| Compound | Case | Method | Remark | Initial-state In 1s core-level binding energy shift relative to the In average in the defect-free film [eV] | In 1s binding energy shift without final-state effects, relative to the same atom in the absence of the defect [eV] |
|---|---|---|---|---|---|
| a-InGaZnO₄ (low density, 5.24 g/cc) | In atom (neighbours O at 2.06, 2.07, 2.11 and 2.30 Å; H at 1.79 Å; nearest metal Ga at 3.04 Å; 1.79 Å from the defect) at an O vacancy holding two H (charge +2; as one H on metal and a hydroxyl; the missing O was bonded to 2 In and 2 Zn; nearest metals In at 2.0 Å, In at 2.2 Å, Zn at 2.2 Å, Zn at 2.3 Å and Ga at 3.4 Å) | r2SCAN meta-GGA | not checked against measurements; a learned potential made the glass; without the cell's charged background, about 0.2 eV higher per unit of positive charge; with the core hole its sign may differ | 0.44 | 0.81 |